First-principles data

We ran vdW-DF-C09 on a (100)-cut slab of TiCo2Al (approximately 9 Å thick, indexed in the ordered unit cell, with Ni on the outermost Al sites) and found that its spin polarisation near the Fermi level is -31.85 % and its largest spin moment on one atom is 1.042 μB.

When the (10-10) surface of Ba5Ca (P-62m) (6.4 Å film) is calculated with r2SCAN, the calculated band gap is 0.00 eV.